Q: What does LAK on r2SCAN geometries give for an O atom (bonded to 3 Ga; 2.76 Å from the defect) at interstitial H (charge -1; as H on metal; nearest metals Zn at 1.6 Å, Zn at 1.7 Å, Ga at 3.3 Å, Zn at 3.4 Å and Zn at 3.5 Å) in amorphous gallium-zinc oxide (1:5 Ga:Zn) (remark: such values missed their lab check; a learned potential made the glass; usually not the lowest form at this charge; includes a lasting rearrangement of the glass)?
A: The ¹⁷O quadrupolar coupling constant C_Q is 4.70 MHz.

Task: estimate the HSE06 on r2SCAN geometries result for an O atom (bonded to 4 Zn; 2.75 Å from the defect) at interstitial H (charge +1; as a hydroxyl; nearest metals Zn at 2.4 Å, Zn at 2.5 Å, Zn at 2.5 Å, In at 2.8 Å and Zn at 2.9 Å) in amorphous indium-zinc oxide (2:1 In:Zn) (remark: such values missed their lab check; a learned potential made the glass).
Answer: ¹⁷O quadrupolar coupling constant C_Q -1.36 MHz

Q: What does r2SCAN with semicore states give for an O atom (bonded to 1 In, 1 Ga and 2 Zn at 1.87 to 2.18 Å) in InGaZnO4 quenched into the amorphous state at 3 K ps⁻¹ (defect-free, quenched sample 6) (remark: such values missed their lab check; a learned potential made the glass)?
A: The ¹⁷O quadrupolar coupling constant C_Q is -2.22 MHz.

Q: What does HSE06 on r2SCAN geometries give for an O atom (bonded to 1 Ga and 3 Zn; 3.26 Å from the defect) at interstitial H (charge -1; as a hydroxyl; nearest metals Ga at 2.4 Å, Zn at 2.5 Å, Ga at 2.7 Å, Zn at 2.8 Å and Ga at 2.9 Å) in amorphous gallium-zinc oxide (2:1 Ga:Zn) (remark: such values missed their lab check; a learned potential made the glass; metals trap two of the electrons; includes a lasting rearrangement of the glass; the sign means little, as η is near 1)?
A: The ¹⁷O quadrupolar coupling constant C_Q is -2.11 MHz.

Q: What does r²SCAN give for an O atom (bonded to 1 In and 2 Ga; 3.08 Å from the defect) at an O vacancy holding one H (charge -1; as H on metal; the missing O was bonded to 1 In, 1 Ga and 1 Zn; nearest metals Ga at 1.6 Å, Zn at 1.7 Å, In at 2.5 Å, Zn at 3.2 Å and Ga at 3.2 Å) in amorphous In-Ga-Zn-O (In:Ga:Zn = 1:2:1) (remark: such values missed their lab check; a learned potential made the glass; metals trap two of the electrons, and in HSE06 such forms are almost never as stable as charge +1)?
A: The ¹⁷O quadrupolar coupling constant C_Q is 5.87 MHz and the electric-field-gradient (EFG) asymmetry η is 0.50.

Task: estimate the LAK on r2SCAN geometries result for an O atom (bonded to 3 Ga at 1.86 to 1.87 Å) in amorphous indium-gallium oxide (1:5 In:Ga) (defect-free, quenched sample 3) (remark: such values missed their lab check; a learned potential made the glass).
Answer: ¹⁷O quadrupolar coupling constant C_Q 5.60 MHz

Q: What does LAK on r2SCAN geometries give for an O atom (bonded to 4 Zn at 1.96 to 2.03 Å) in amorphous In-Ga-Zn oxide (In:Ga:Zn = 2:1:3) (defect-free, quenched sample 4) (remark: such values missed their lab check; a learned potential made the glass)?
A: The ¹⁷O quadrupolar coupling constant C_Q is 3.40 MHz.

Task: estimate the HSE06 on r2SCAN geometries result for an O atom (bonded to 1 Ga and 3 Zn; to 1 Ga and 2 Zn without the defect; 2.82 Å from the defect) at an O vacancy holding two H (charge 0; as two H on metals; the missing O was bonded to 1 Ga and 3 Zn; nearest metals Ga at 1.8 Å, Zn at 2.1 Å, Zn at 2.2 Å, Zn at 3.1 Å and Zn at 3.2 Å) in amorphous gallium-zinc oxide (1:2 Ga:Zn) (remark: such values missed their lab check; a learned potential made the glass; includes a lasting rearrangement of the glass).
Answer: ¹⁷O quadrupolar coupling constant C_Q 4.97 MHz

Task: estimate the HSE06 on r2SCAN geometries result for an O atom (neighbours Ga at 1.83 Å (which has 4 O), Ga at 1.97 Å (5 O), In at 2.16 Å (5 O); 3.82 Å from the defect) at an O vacancy (charge 0; the missing O was bonded to 1 Ga and 2 Zn; nearest metals Zn at 1.5 Å, Ga at 1.7 Å, Zn at 1.9 Å, Ga at 3.2 Å and In at 3.6 Å) in amorphous In-Ga-Zn-O (In:Ga:Zn = 1:4:1) (remark: such values missed their lab check; a learned potential made the glass; includes a lasting rearrangement of the glass).
Answer: ¹⁷O quadrupolar coupling constant C_Q 4.47 MHz and electric-field-gradient (EFG) asymmetry η 0.39

Q: What does r²SCAN give for an O atom (bonded to 3 In and 1 Zn; to 3 In without the defect; 2.76 Å from the defect) at an O vacancy holding one H (charge -1; as H on metal; the missing O was bonded to 4 In; nearest metals In at 1.5 Å, In at 2.1 Å, In at 2.2 Å, In at 2.5 Å and Zn at 3.7 Å) in amorphous In-Ga-Zn oxide (In:Ga:Zn = 5:1:6) (remark: such values missed their lab check; a learned potential made the glass; it may ionize in a larger cell; metals trap two of the electrons, and in HSE06 such forms are almost never as stable as charge +1)?
A: The ¹⁷O quadrupolar coupling constant C_Q is 2.60 MHz and the electric-field-gradient (EFG) asymmetry η is 0.11.

Task: estimate the r2SCAN with semicore states result for an O atom (bonded to 2 In and 1 Zn at 1.91 to 2.05 Å) in amorphous In-Ga-Zn-O (In:Ga:Zn = 1:1:2) (defect-free, quenched sample 8) (remark: such values missed their lab check; a learned potential made the glass).
Answer: ¹⁷O quadrupolar coupling constant C_Q 5.54 MHz

Q: What does HSE06 on r2SCAN geometries give for an O atom (bonded to 3 In and 1 Ga; 2.89 Å from the defect) at interstitial H (charge -1; as a hydroxyl; nearest metals Ga at 2.2 Å, Zn at 2.3 Å, In at 2.4 Å, In at 3.0 Å and In at 3.0 Å) in amorphous In-Ga-Zn oxide (In:Ga:Zn = 2:1:1) (remark: such values missed their lab check; a learned potential made the glass; it may ionize in a larger cell; metals trap two of the electrons, and in HSE06 such forms are almost never as stable as charge +1)?
A: The ¹⁷O quadrupolar coupling constant C_Q is -2.03 MHz.

Q: What does HSE06 on r2SCAN geometries give for an O atom (bonded to 3 Ga; 2.38 Å from the defect) at interstitial H (charge -1; as H on metal; nearest metals Ga at 1.6 Å, Ga at 1.6 Å, Ga at 2.9 Å, Ga at 3.0 Å and Ga at 3.3 Å) in amorphous gallium-zinc oxide (5:1 Ga:Zn) (remark: such values missed their lab check; a learned potential made the glass; usually not the lowest form at this charge)?
A: The ¹⁷O quadrupolar coupling constant C_Q is 5.76 MHz.

Task: estimate the r2SCAN with semicore states result for an O atom (bonded to 1 In and 2 Ga at 1.88 to 2.18 Å) in amorphous indium-gallium oxide (1:2 In:Ga) (defect-free, quenched sample 4) (remark: such values missed their lab check; a learned potential made the glass).
Answer: ¹⁷O quadrupolar coupling constant C_Q 5.72 MHz

Task: estimate the HSE06 on r2SCAN geometries result for an O atom (bonded to 1 In, 2 Ga and 1 Zn; to 2 Ga and 1 Zn without the defect; 3.25 Å from the defect) at an O vacancy (charge +2; the missing O was bonded to 2 In, 1 Ga and 1 Zn; nearest metals In at 2.3 Å, In at 2.6 Å, Zn at 2.7 Å, Ga at 2.7 Å and In at 3.4 Å) in amorphous In-Ga-Zn-O (In:Ga:Zn = 2:3:1) (remark: such values missed their lab check; a learned potential made the glass).
Answer: ¹⁷O quadrupolar coupling constant C_Q -2.93 MHz

Q: What does LAK on r2SCAN geometries give for an O atom (bonded to 2 In and 2 Zn at 1.95 to 2.44 Å) in amorphous In-Zn oxide (In:Zn = 1:5) (defect-free, quenched sample 6) (remark: such values missed their lab check; a learned potential made the glass)?
A: The ¹⁷O quadrupolar coupling constant C_Q is -2.08 MHz.